Q: What does rev-vdW-DF2//r2SCAN+rVV10 give for the etch step (*Ge)2(*SiH)Ge• + HCl(g) → (*Ge)2(*SiH)GeCl + H(g) (the dangling bond taking Cl from HCl) on Si0.5Ge0.5(100)-(2×1):H (one H per dimer atom) (cell area 1.22 nm²) (remark: not checked against measurements; one random arrangement of the alloy)?
A: The adsorption energy before reaction (negative if bound) is -0.23 eV, the reaction energy (from the separated reactants to the separated products) is 0.90 eV, the reaction energy (from the separated reactants to the adsorbed products, before desorption) is 0.86 eV and the desorption energy of the gaseous product is 0.04 eV.

Task: estimate the r2SCAN+rVV10//rev-vdW-DF2 result for the cleavage reaction N2H4(a) → 2 NH2(a) on the NH-covered Ir(211) facet (9.1 NH per square nanometre) (supercell area of 1.09 nm²) (remark: the same calculation in rev-vdW-DF2 missed its lab check on clean surfaces' barriers; the barrier may be too high, as the path starts above the reactants' lowest state; the saddle has no imaginary mode on a rigid slab; the layer rearranges into a higher form than its reference, and a lower one may exist; the barrier may be too low, as DFT didn't follow the whole path).
Answer: activation barrier from the adsorbed reactant 1.15 eV and energy of the transition state less that on the clean surface, both relative to the gas 1.71 eV

Q: What does PBE0-D3(BJ)//ωB97X-D3(BJ) give for gaseous Co(NH2)(iPr-amd)⁺ (quintet, cation of: amido(N,N'-diisopropylacetamidinato)cobalt) (remark: the triplet is spin-contaminated, so the true gap may differ much; a ground state's spin is unsure)?
A: The electronic energy of the triplet relative to the quintet is 0.09 eV.

Task: estimate the HSE06 ΔSCF on r2SCAN+rVV10 geometries result for a C atom (in C8H20N2OTa; bonded to 2 H, N and C; C-N 1.47 Å, C-C 1.52 Å) of the adsorbed product of the step O-Ta(NtBu)(NEt2)2* + H2O → O-Ta(NtBu)(NEt2)(OH)* + HNEt2 (earlier: Ta(NtBu)(NEt2)3 binds at O-H and loses NEt2 as HNEt2) on OH-terminated amorphous Ta2O5 (4.7 OH nm⁻²) (adsorbate coverage of 0.79 per nm²) (remark: its lab check passed, but had no case like this; one small patch, and a learned potential made the glass; the surface is metastable, as it has a lower form; the product may have lower forms).
Answer: core-level C 1s binding energy (from the vacuum level of the adsorbate-free surface, calibrated to one measured line) 290.84 eV

Q: What does harmonic transition-state theory on r2SCAN+rVV10//rev-vdW-DF2 give for CH3CH2OH(ads) → CH3CHOH(ads) + H(ads) on Ru(0001) with 1.3 nm⁻² of preadsorbed hexafluoroacetylacetonate (1.59 nm² cell, hfac: hexafluoroacetylacetonate) (remark: the same calculation in rev-vdW-DF2 missed its lab check on clean surfaces' barriers)?
A: The log10 of the forward rate constant in s⁻¹ (200 °C) is 5.2, the log10 of the forward rate constant in s⁻¹ (300 °C) is 6.5, the log10 of the forward rate constant in s⁻¹ (400 °C) is 7.4 and the log10 of the backward rate constant in s⁻¹ (300 °C, per site at unit coverages) is 5.8.

Task: estimate the DFT-HSE06 result for the point defect Vac(O) in theta-alumina (3-fold Al-coordinated O site, mean distance 1.79 Å, total magnetic moment 0 μB for q = 0 and 1 μB for q = -1) (remark: such values missed their lab check).
Answer: relaxation energy (charge 0, from the geometry of charge -1) 1.25 eV, Huang Rhys factor (charge 0, from the geometry of charge -1) 19, effective phonon energy (charge 0, along the 0/-1 configuration coordinate) 58 meV, effective phonon energy (charge -1, along the 0/-1 configuration coordinate) 58 meV and emission width at 0 K (hole capture at charge -1) 0.70 eV

Task: estimate the DFT-r2SCAN result for the Mn-Mn pair (Mn on Cu's site) in Cu (copper) [Fm-3m, no. 225] (108 sites, pair separation 4.39 Å, site-to-site distance 4.37 Å, 2 host atoms adjacent to both, ferromagnetic (parallel) spins).
Answer: change in the relaxation volume on pairing -0.2 Å³, largest displacement of a host atom 0.04 Å, Bader charge of Mn 0.72 e, shortest Mn-Cu distance 2.55 Å and displacement of Mn off the lattice site 0.01 Å

Task: estimate the harmonic transition-state theory on optB88-vdW//rev-vdW-DF2 result for the AlHI2* → AlI2* + H* step on a θ-CuAl2(101) slab with mixed Al/Cu termination (remark: the same calculation in rev-vdW-DF2 missed its lab check on barriers).
Answer: log10 of the forward rate constant in s⁻¹ (200 °C) 10.3, log10 of the forward rate constant in s⁻¹ (300 °C) 10.7, log10 of the forward rate constant in s⁻¹ (400 °C) 11.0, log10 of the backward rate constant in s⁻¹ (300 °C, per site at unit coverages) 10.5 and log10 of the reaction probability per collision from the gas (300 °C) 0.0